DFT results

[r2SCAN+D3(BJ)] SnZrS2Se2 (P3m1), Nb substituting for Sn, 1 in 4: lattice constant a = 3.740 Å, lattice constant c = 12.03 Å, mean distance from the doped site to its 6 nearest neighbours = 2.563 Å, change in volume per atom = -0.229 %
[DFT-PBEsol] Fe3Mn (P4/mmm): lattice constant a = 3.945 Å, lattice constant c = 2.755 Å
[DFT (r2SCAN)] AlGa5N3P3 (P3m1): lattice constant a = 3.505 Å, lattice constant c = 17.34 Å
[DFT-PBE] ZnCdMgTe3 (P3m1): lattice constant a = 4.551 Å, lattice constant c = 11.18 Å, density = 4.843 g/cm³, mean distance to the nearest neighbour = 2.755 Å, shortest distance between two atoms = 2.677 Å
[DFT (r2SCAN)] MgSc2S4 (Fd-3m): lattice constant a = 10.66 Å, density = 2.656 g/cm³, mean distance to the nearest neighbour = 2.488 Å, mean distance from Mg to its 4 nearest neighbours = 2.447 Å; vs observed: a = 10.63 Å (spinel)
[DFT-PBE] Pb4S2SeTe (P2/m): lattice constant a = 7.594 Å, lattice constant b = 4.385 Å, lattice constant c = 7.598 Å
[DFT-PBEsol] Ge2N2O (Cm): lattice constant a = 5.782 Å, lattice constant b = 9.342 Å, lattice constant c = 5.126 Å
[DFT-PBE] Nb2TaN3 (Cm): lattice constant a = 10.72 Å, lattice constant b = 2.914 Å, lattice constant c = 8.735 Å